Simulation summary

Crystal  Case  Functional  Remark  A_iso(⁵⁵Mn) [MHz]  ⁵⁵Mn anisotropic hyperfine coupling b (A∥ = a + 2b) [MHz]
wurtzite GaN  Va(Ga)–Mn(Ga) center, charge -2, spin 3/2, about Cs symmetry, nucleus: Mn with 4 N at 1.72 to 1.99 Å, part of the defect and with the most spin  PBEsol on HSE06 geometries  transition-metal guests' couplings missed their lab check; may be spin-contaminated; the orbital term is left out, and may be large  -86.9  -52.3